First-principles data

r²SCAN+rVV10 with HSE06 band edges gives the point defect Hᵢ in Y₂TeSe₂ in Immm (in the growth that favours it most) a formation energy at the VBM for charge state +1 of 0.28 eV, a formation energy at the VBM for charge state 0 of 2.25 eV and a formation energy at the VBM for charge state -1 of 3.08 eV.

r²SCAN+rVV10 with HSE06 band edges predicts that the point defect V_Si in SiAsTe₃ in R3̄ (in the growth that favours it most) has a formation energy at the VBM for charge state -4 of 2.24 eV.

r²SCAN with HSE06 band edges gives the point defect Hᵢ in copper magnesium tin selenide (Cu₂MgSnSe₄) in I4̄ (in the growth that favours it most) (remark: further charges may be stable) a formation energy at the VBM for charge state +1 of 0.95 eV and a formation energy at the VBM for charge state -1 of 2.83 eV.

r²SCAN with HSE06 band edges predicts that As on Sb's site in TmPtSb in F-43m (in the growth that favours it most) has a formation energy at the VBM for charge state 0 of 0.36 eV.

r²SCAN with HSE06 band edges predicts that the point defect V_S in Ga₄SnS₇ in Pc (site 2a at 0.36 0.42 0.69, in the growth that favours it most) has a formation energy at the VBM for charge state +2 of -0.48 eV, a formation energy at the VBM for charge state 0 of 1.11 eV, a formation energy at the VBM for charge state -1 of 3.55 eV, a formation energy at the VBM for charge state -2 of 6.06 eV, a formation energy at the VBM for charge state -3 of 9.76 eV and a formation energy at the VBM for charge state -4 of 13.17 eV.

r²SCAN with HSE06 band edges predicts that Co on Zn's site in ZnPtF6 in R-3 (in the growth that favours it most) (remark: further charges may be stable) has a formation energy at the VBM for charge state +1 of -1.39 eV and a formation energy at the VBM for charge state 0 of -0.10 eV.

r²SCAN with HSE06 band edges predicts that the point defect Hᵢ in scandium(III) selenide (Sc₂Se₃) in C2/m (in the growth that favours it most) has a formation energy at the VBM for charge state +1 of 0.69 eV and a formation energy at the VBM for charge state -1 of 3.06 eV.

r²SCAN with HSE06 band edges predicts that N on O's site in scheelite SrWO4 in I41/a (in the growth that favours it most) (remark: further charges may be stable) has a formation energy at the VBM for charge state +3 of -1.71 eV, a formation energy at the VBM for charge state +2 of -0.86 eV, a formation energy at the VBM for charge state +1 of 0.93 eV, a formation energy at the VBM for charge state 0 of 2.54 eV and a formation energy at the VBM for charge state -1 of 5.13 eV.

r²SCAN with HSE06 band edges gives Y on Sr's site in SrNH in Pnma (in the growth that favours it most) (remark: further charges may be stable) a formation energy at the VBM for charge state +1 of -0.90 eV.

r²SCAN with HSE06 band edges gives the point defect Ho_Y in YSi₃N₅ in P2₁2₁2₁ (in the growth that favours it most) (remark: further charges may be stable) a formation energy at the VBM for charge state 0 of 0.13 eV.

r²SCAN with HSE06 band edges gives the point defect Nᵢ in Ca₃BN₃ in P4/mmm (in the growth that favours it most) a formation energy at the VBM for charge state +1 of 1.35 eV, a formation energy at the VBM for charge state 0 of 1.83 eV, a formation energy at the VBM for charge state -1 of 2.53 eV, a formation energy at the VBM for charge state -2 of 3.52 eV and a formation energy at the VBM for charge state -3 of 4.54 eV.

r²SCAN with HSE06 band edges gives the point defect Hᵢ in RuIn₃ in P4₂/mnm (in the growth that favours it most) a formation energy at the VBM for charge state +1 of 0.57 eV, a formation energy at the VBM for charge state 0 of 1.12 eV and a formation energy at the VBM for charge state -1 of 1.83 eV.

r²SCAN with HSE06 band edges gives the point defect In_Cd in Cu₄CdZnSn₂S₈ in P4̄2m (in the growth that favours it most) a formation energy at the VBM for charge state +1 of -0.45 eV, a formation energy at the VBM for charge state 0 of 0.68 eV and a formation energy at the VBM for charge state -1 of 2.39 eV.

r²SCAN with HSE06 band edges predicts that Er on Lu's site in Lu5GaS9 in P-1 (site 2i at 0.25 0.49 0.01, in the growth that favours it most) has a formation energy at the VBM for charge state +1 of -0.08 eV, a formation energy at the VBM for charge state 0 of 0.03 eV, a formation energy at the VBM for charge state -1 of 3.15 eV and a formation energy at the VBM for charge state -2 of 6.50 eV.

r²SCAN with HSE06 band edges gives the point defect F_S in gallium(III) sulfide (Ga₂S₃) in Imm2 (site 2a at 0 0 0.24, in the growth that favours it most) a formation energy at the VBM for charge state +1 of -0.43 eV, a formation energy at the VBM for charge state 0 of 1.15 eV, a formation energy at the VBM for charge state -1 of 2.73 eV, a formation energy at the VBM for charge state -2 of 5.35 eV and a formation energy at the VBM for charge state -3 of 7.75 eV.

r²SCAN+rVV10 with HSE06 band edges predicts that the point defect V_P in wurtzite indium phosphide (in the growth that favours it most) (remark: further charges may be stable) has a formation energy at the VBM for charge state +3 of 1.42 eV, a formation energy at the VBM for charge state +2 of 1.51 eV, a formation energy at the VBM for charge state +1 of 1.33 eV, a formation energy at the VBM for charge state 0 of 2.27 eV, a formation energy at the VBM for charge state -1 of 3.14 eV and a formation energy at the VBM for charge state -2 of 4.85 eV.

r²SCAN+rVV10 with HSE06 band edges predicts that the point defect Al_Mg in MgCdZn₂Te₄ in I4̄2m (in the growth that favours it most) has a formation energy at the VBM for charge state +1 of -1.10 eV, a formation energy at the VBM for charge state 0 of 1.11 eV and a formation energy at the VBM for charge state -1 of 3.58 eV.

r²SCAN+rVV10 with HSE06 band edges predicts that the point defect Li_Zn in ordered Hg₀.₂₅Zn₀.₇₅Te in Pmn2₁ (site 4b at 0.25 0.34 0.49, in the growth that favours it most) has a formation energy at the VBM for charge state 0 of 0.67 eV and a formation energy at the VBM for charge state -1 of 0.72 eV.

r²SCAN+rVV10 with HSE06 band edges predicts that the point defect Pr_Sm in Sm₃Au₃Bi₄ in I4̄3d (in the growth that favours it most) has a formation energy at the VBM for charge state 0 of 0.00 eV.

r²SCAN with HSE06 band edges predicts that the point defect Sᵢ in AgCu₂PS₄ in Pmn2₁ (in the growth that favours it most) has a formation energy at the VBM for charge state +1 of 1.34 eV, a formation energy at the VBM for charge state 0 of 1.99 eV, a formation energy at the VBM for charge state -1 of 4.07 eV and a formation energy at the VBM for charge state -2 of 5.84 eV.

r²SCAN with HSE06 band edges predicts that the point defect V_O in hexagonal InGaO₃ in P6₃/mmc (site 4f at 1/3 2/3 0.09, in the growth that favours it most) has a formation energy at the VBM for charge state +2 of -4.44 eV.

r²SCAN with HSE06 band edges predicts that Cl on O's site in ZnTaO3F in P-1 (site 2i at 0.21 0.38 0.9, in the growth that favours it most) has a formation energy at the VBM for charge state +1 of -2.61 eV, a formation energy at the VBM for charge state 0 of 2.26 eV and a formation energy at the VBM for charge state -1 of 8.05 eV.

r²SCAN with HSE06 band edges predicts that Cu vacancy in delafossite CuInO2 in R-3m (in the growth that favours it most) has a formation energy at the VBM for charge state 0 of 2.09 eV and a formation energy at the VBM for charge state -1 of 2.20 eV.

r²SCAN with HSE06 band edges gives the point defect V_Mo in Y₂MoO₃(SeO₃)₃ in P1̄ (in the growth that favours it most) a formation energy at the VBM for charge state 0 of 6.66 eV.

r²SCAN with HSE06 band edges predicts that Pm on In's site in InAl3As4 in P-43m (in the growth that favours it most) has a formation energy at the VBM for charge state +2 of 3.09 eV, a formation energy at the VBM for charge state +1 of 2.61 eV, a formation energy at the VBM for charge state 0 of 2.31 eV and a formation energy at the VBM for charge state -1 of 4.87 eV.

r²SCAN with HSE06 band edges predicts that the point defect V_O in BaSc₂Si₃O₁₀ in P2₁/m (site 4f at 0.46 0.14 0.17, in the growth that favours it most) (remark: further charges may be stable) has a formation energy at the VBM for charge state +2 of -6.56 eV and a formation energy at the VBM for charge state 0 of 0.85 eV.

r²SCAN with HSE06 band edges predicts that the point defect O_Se in Mg₂OSe in Pmmn (in the growth that favours it most) has a formation energy at the VBM for charge state +1 of 1.78 eV, a formation energy at the VBM for charge state 0 of 1.98 eV, a formation energy at the VBM for charge state -1 of 5.58 eV and a formation energy at the VBM for charge state -2 of 9.18 eV.

r²SCAN+rVV10 with HSE06 band edges predicts that the point defect As_Se in monoclinic indium monoselenide in C2/m (in the growth that favours it most) has a formation energy at the VBM for charge state +3 of 2.05 eV, a formation energy at the VBM for charge state +1 of 1.09 eV and a formation energy at the VBM for charge state -1 of 1.56 eV.

r²SCAN with HSE06 band edges gives the point defect As_P in Cu₄SiP₈ in I4₁/a (site 16f at 0.09 0.14 0.37, in the growth that favours it most) a formation energy at the VBM for charge state 0 of 0.14 eV.

r²SCAN with HSE06 band edges predicts that a native vanadium interstitial in scheelite-type yttrium orthovanadate in I4₁/a (in the growth that favours it most) has a formation energy at the VBM for charge state -1 of 5.20 eV.

r²SCAN+rVV10 with HSE06 band edges gives the point defect Hᵢ in TlDySe₂ in R3̄m (in the growth that favours it most) a formation energy at the VBM for charge state +1 of 1.74 eV and a formation energy at the VBM for charge state -1 of 2.25 eV.

r²SCAN+rVV10 with HSE06 band edges predicts that the point defect N_S in ordered MgSe₀.₇₅S₀.₂₅ in Pmn2₁ (in the growth that favours it most) has a formation energy at the VBM for charge state +3 of 3.13 eV, a formation energy at the VBM for charge state 0 of 2.33 eV and a formation energy at the VBM for charge state -1 of 3.13 eV.